With HISS, we obtain for TaNi [P4/nmm] a volume of 14 Å^3/atom.
With r2SCAN+D4, we obtain for Cs2SrI3Cl [Immm] a volume of 50 Å^3/atom.
Calculations on LiSrCuF6 [P312] with HISS yield a calculated band gap of 5.1 eV.
Calculations on MgZrRuCu [P4mm] with rSCAN yield a volume of 16 Å^3/atom.
With OFR2, we obtain for InSc3Ag2 [P4/mmm] a volume of 20 Å^3/atom.
Calculations on Ta8ZrNb [P-1] with LAK (remark: doubtful: it includes the strain energy of another functional's geometry) yield a mixing energy relative to Ta4Nb and Ta4Zr in the I4/m structure of 15.22 meV atom⁻¹.
With SCAN+rVV10, we obtain for NdHI2 [P6_3/mmc] a calculated band gap of 1.1 eV.
Calculations on Cs2AlVTe4 [C2] with r2SCAN yield a V–neighbour distance averaged over the 4 closest atoms of 2.648 Å and an Al–neighbour distance averaged over the 4 closest atoms of 2.627 Å.
With HSEsol, we obtain for Hf2C [P-3m1] a calculated band gap of 0.0 eV.
Calculations on GaHI [Immm] with PBEsol yield a crystal density of 3.826 g/cm^3, an average distance from each atom to its closest neighbor of 2.236 Å, an a of 4.498 Å, a unit cell dimension b of 4.590 Å, a lattice constant c of 16.62 Å and an average nearest-neighbor distance at the 9-coordinate Ga site of 3.295 Å.
With HSE06, we obtain for Cr2AlC (chromium aluminum carbide) [C2/m] (remark: doubtful) a volume of 13 Å^3/atom.
Calculations on Ti2W [C2/m] with r2SCAN yield a density of states N(E) averaged over approximately EF ± 0.2 eV of 1.422 states/eV per atom.
Calculations on Ta2Si3C4Ge [I-4m2] with r2SCAN yield an E_f of 0.2 eV/atom.
Calculations on Cs2SiS3 [C2/m] with r2SCAN yield an a of 13.80 Å, a unit cell dimension b of 7.210 Å, a lattice constant c of 10.00 Å, a crystal density of 3.199 g/cm^3, an average distance from each atom to its closest neighbor of 2.572 Å and a conventional unit cell angle β of 125.5 degrees.
With r2SCAN, we obtain for In4AlP4Bi [Imm2] a density of states N(E) averaged over approximately EF ± 0.2 eV of 0.048 states/eV per atom.
Calculations on VNb3CN3 [P3m1] with SevenNet-l3i5 (machine-learned potential) (remark: without LO-TO splitting) yield a highest Γ-point phonon frequency of 779 cm-1.
Calculations on NaY2AgSe4 [P2/m] (-3% uniaxial strain along [010], other dimensions held) with PBEsol (remark: without LO-TO splitting) yield a highest Γ-point phonon frequency of 226 cm-1.
With PBEsol, we obtain for La2YSn [P4/mmm] (remark: without LO-TO splitting) a highest Γ-point phonon frequency of 154 cm-1.
With PBEsol, we obtain for Ru3Ir2Ag [P3m1] a density of states N(E) averaged over approximately EF ± 0.2 eV of 0.954 states/eV per atom, a polycrystalline shear modulus in the Voigt-Reuss-Hill approximation of 151.4 GPa, an E_Hill of 387.6 GPa, an elastic stiffness constant C11 of 597.3 GPa, an elastic stiffness constant C12 of 194.9 GPa and an elastic stiffness constant C13 of 142.0 GPa.
Calculations on Sr3Ta2O8 [R-3m] with PBEsol yield an E_f of -3.0 eV/atom.
Calculations on Na2MgSiS4 [I-42m] with r2SCAN yield a calculated min. direct gap of 3.958 eV.
With r2SCAN, we obtain for La2YSc [Pmmm] an E_f of 0.0 eV/atom.
Calculations on Zr3Ru [Immm] with PBEsol (remark: without LO-TO splitting) yield a highest Γ-point phonon frequency of 227 cm-1.
Calculations on SnSSe [I212121] with HSE06 yield a calculated min. direct gap of 2.702 eV.
With PET-OMAD-S+D3(BJ) (machine-learned potential), we obtain for Rb3K2AgSb2 [R-3m] an elastic stiffness constant C44 of 4.49 GPa, a Voigt-Reuss-Hill Poisson ratio ν_VRH of 0.292, a longitudinal wave velocity of the polycrystalline aggregate of 2.698 km/s, a transverse sound velocity vt of the polycrystalline aggregate of 1.461 km/s and a θD from the mean sound velocity of 148.4 K.
With PBEsol, we obtain for Sc2S3 [R-3c] (-0.8% biaxial strain in the (11-20) plane) a strain energy of 1.009 meV atom⁻¹ and a half-trace of the in-plane stress tensor (compression negative) of -0.985 GPa.
Calculations on YNiZn4 [P-6m2] with WC yield a density of states N(E) averaged over approximately EF ± 0.2 eV of 0.558 states/eV per atom.
Calculations on B7NP6 [I-4m2] (-2.4% uniaxial strain along [001]) with PBEsol yield a lowest zone-center optical phonon frequency (negative if imaginary) of 83.76 cm-1.
Calculations on PdNiCuSn [I-4m2] with SevenNet-0 (machine-learned potential) yield an E_f of -0.3 eV/atom.
Calculations on MoPAs [Cmc2_1] with HSE06 yield a volume of 15 Å^3/atom.
With PBEsol, we obtain for Ba2ZrPtO6 [Fm-3m] a static εr of 20.
Calculations on La2GeTiO6 [R-3] with PBEsol yield a lowest zone-center optical phonon frequency (negative if imaginary) of -127.5 cm-1.